Computed values

* zirconium titanium nitride ZrTiN [Pmn21, #31], substitutional C impurity at the N site, 1 in 8: DFT (PBEsol) substitution energy 2.2 eV